{"formula": "NbMo2Pt2Si6", "sg": "Cm", "xc": "PBEsol", "bulk modulus [GPa]": 199}
{"formula": "Ni₂PdFe₂", "sg": "No. 127", "xc": "PBEsol", "DOS near EF (about ±0.2 eV) [states/eV per atom]": 0.730, "electron spin polarization in an energy window around EF [%]": -58.09, "largest single-site spin moment (m_max) [Bohr magnetons]": 2.796}
{"formula": "Hf4VS9Te", "sg": "P3m1", "case": "neutral Hf vacancy (site 3 of 4), 45-atom cell, from the pure elements", "xc": "rVV10", "E_form [eV]": 7.2}
{"formula": "Hf3WC4", "sg": "C2/m", "case": "(010) surface, 4.8 Å film", "xc": "r2SCAN+SOC", "electron work function [eV]": 3.7}
{"formula": "Si₇C₄Ge₃", "sg": "No. 1", "case": "neutral vacancy on the silicon sublattice (V_Si) (site 5 of 7), 28-atom host supercell, chemical potentials taken from the elemental phases", "xc": "r2SCAN+SOC", "E_form [eV]": 1.4}
{"formula": "Zn₃Hg₅Te₈", "sg": "No. 1", "case": "substitutional cadmium impurity at the zinc site (Cd_Zn) (site 2 of 3), substituted fraction x = 1/6", "xc": "PET-MAD-S 1.6 (machine-learned potential)", "substitution energy [eV]": 0.0}
{"formula": "Pb2CdSnSe4", "sg": "P2/m", "case": "neutral Se-on-Cd antisite, 32-atom cell, from the pure elements", "xc": "LDA", "remark": "doubtful", "E_form [eV]": 1.8}
{"formula": "C11b molybdenum digermanide", "xc": "OFR2", "DOS near EF (about ±0.4 eV) [states/eV per atom]": 0.239}